Calculated properties

transition-state theory on HSE06-D3(BJ)//r2SCAN+rVV10 (no better than guessing on published processes) predicts that the initial uptake of dicarbonyl(cyclopentadienyl)(ethyl)ruthenium with no inhibitor on Si(100)-(2×1), with one H on each dimer atom versus amorphous SiO2 with 4.1 OH per nm² (precursor at 10 Pa) (remark: r2SCAN+rVV10 missed its lab check on sticking probabilities; first steps on ideal surfaces, not a film's selectivity; one patch of a glass that a learned potential made; the slab has a lower form; this approach missed its lab check on selectivity; uptake on SiO2 is rough) has a log10 of the uptake rate on H-terminated Si over that on SiO2 (150 °C) of -13.6, a log10 of the uptake rate on H-terminated Si over that on SiO2 (250 °C) of -10.9 and a log10 of the uptake rate on H-terminated Si over that on SiO2 (350 °C) of -9.0.